- a-In-Zn-O (cation ratio In:Zn = 1:1), In atom (bonded to 5 O; 3.65 Å from the defect) at an O vacancy (charge +2; the missing O was bonded to 2 In and 2 Zn; nearest metals In at 2.2 Å, Zn at 2.3 Å, Zn at 2.5 Å, In at 2.7 Å and Zn at 2.9 Å): r²SCAN (remark: such values missed their lab check, which had only other elements; a learned potential made the glass; includes a lasting rearrangement of the glass) quadrupole coupling C_Q of ¹¹⁵In 344 MHz, field-gradient asymmetry η 0.44